DFT results

[DFT (PBEsol)] Mn3FeAl4 [P4/mmm] (remark: without LO-TO splitting): maximum zone-center phonon frequency (no LO-TO splitting) = 366 cm^-1